Q: What does r²SCAN give for CMo (I41md, No. 109)?
A: The density is 8.67 g/cm³, the energy above competing phases is 22 meV/atom, the cohesive energy is 6.76 eV/atom and the states at Fermi level is 0.14 per eV per atom.
As measured, CMo (phase not stated) has a density of 8.48 g/cm³ (pycnometry).